- BeAg24Sr7F48 in P1, no. 1: DFT-r2SCAN elastic shear modulus 11 GPa, Young's modulus E 31 GPa
- Sc5CN4 in I4/m: DFT-r2SCAN elastic shear modulus 139 GPa, Young's modulus E 338 GPa
- TiAl23GdSi5O48 in Pm, no. 6: DFT-r2SCAN elastic shear modulus 109 GPa, Young's modulus E 275 GPa
- NiZr3Si3 in Cmcm, no. 63: DFT-r2SCAN elastic shear modulus 108 GPa, Young's modulus E 264 GPa
- Ti5CN3 in R3m, no. 160: DFT-r2SCAN elastic shear modulus 138 GPa, Young's modulus E 344 GPa
- TaTiAg3S6 in P3, no. 143: r2SCAN+rVV10 elastic shear modulus 13 GPa, Young's modulus E 36 GPa
- SnInNi3S2 in C2/m, no. 12: DFT-r2SCAN elastic shear modulus 17 GPa, Young's modulus E 46 GPa
- In2LiK5NHS5 in Cc, no. 9: r2SCAN+rVV10 elastic shear modulus 10 GPa, Young's modulus E 26 GPa
- MnPt4Al3 in I4/mmm: DFT-r2SCAN elastic shear modulus 64 GPa, Young's modulus E 173 GPa
- Zr6Sc6Sr2BaSb6S3 in Pmmn, no. 59: DFT-r2SCAN elastic shear modulus 37 GPa, Young's modulus E 96 GPa
- Ni20Mo3B6 in Fm-3m, no. 225: DFT-PBEsol elastic shear modulus 106 GPa, Young's modulus E 281 GPa
- W4Hf9Se in P63/mmc, no. 194: DFT-r2SCAN elastic shear modulus 64 GPa, Young's modulus E 167 GPa